## ordered Mg₀.₅Zn₀.₅S₀.₆₂₅Se₀.₃₇₅ [R3m, no. 160]
PBEsol results
volume per atom: 22.0 A^3/atom

## ordered In₀.₅Al₀.₂₅Ga₀.₂₅As₀.₅Sb₀.₅ [Pm, no. 6], +3% biaxial strain in the (001) plane
LDA results
volume per atom: 28.8 A^3/atom

## calcium ferrate(VI) [I4₁/a, no. 88]
PBEsol+SOC results
net magnetization: 0.00 Bohr magnetons per atom

## Cd₂AsI [I4̄2d, no. 122]
LDA results
calculated VBM–CBM gap: 0.42 eV

## CuBi₂VO₆ [C2/m, no. 12]
r2SCAN results
remark: doubtful: a missing or small moment may come from starting with too little spin, or none
density: 8.398 g/cm^3
⟨d_NN⟩: 1.979 Å
cell length a: 9.778 Å
unit-cell parameter b: 5.382 Å
lattice constant c: 5.074 Å
β angle of the conventional unit cell: 111.4 °
experiment: CuBi2VO6 (namibite): density = 6.76 g/cm³ (X-ray cell)

## ordered Cd₀.₂₅Zn₀.₇₅Se₀.₇₅Te₀.₂₅ [P3m1, no. 156], +1.5% uniaxial strain along [11-20], other dimensions held
PBEsol results
strain energy per atom: 1.329 meV/atom
uniaxial normal stress (compression negative): 1.159 GPa

## SbInF6 [R-3]
PBEsol results
volume per atom: 17.8 A^3/atom

## K₂Pt [Fm3̄m, no. 225]
LDA results
formation energy from the elements: 0.12 eV per atom

## SrNiMnZn [R3m, no. 160]
HSE06 results
calculated VBM–CBM gap: 0.00 eV

## VMo [Fd3̄m, no. 227]
PET-OMAD-S (machine-learned potential) results
formation energy from the elements: -0.12 eV per atom

## Ag₂HgGeTe₄ [I4̄, no. 82], +1.5% biaxial strain in the (001) plane, other dimensions held
HSE06 results
calculated VBM–CBM gap: 0.52 eV

## ordered Ge₀.₅Si₀.₅C [R3m, no. 160]
PET-OMAD-S (machine-learned potential) results
incompressibility: 195 GPa

## V₅Pd [Cmmm, no. 65]
r²SCAN+rVV10 results
density of states N(E) averaged over approximately E_F ± 0.2 eV: 0.855 states/eV per atom

## PtSiGe [Pmn2₁, no. 31]
PBEsol results
density of states N(E) averaged over approximately E_F ± 0.4 eV: 0.354 states/eV per atom
G_Hill: 62.40 GPa
isotropic Young's modulus in the Voigt–Reuss–Hill (VRH) scheme: 164.0 GPa
maximum zone-centre vibrational frequency of the computational cell: 397.2 cm^-1
energy of mixing ΔE_mix (reference states: PtGe₂ and PtSi₂, both in space group Pnnm): -3.742 meV/atom
Voigt-Reuss-Hill Poisson ratio ν_VRH: 0.314

## Ca₃VN₃ [Cmcm, no. 63]
PBEsol results
remark: without LO-TO splitting
highest Γ-point phonon frequency: 772 cm^-1

## Heusler ScPd₂In
LDA results
density of states N(E) averaged over approximately E_F ± 0.2 eV: 0.485 states/eV per atom
⟨v_F⟩: 6.406 10⁵ m/s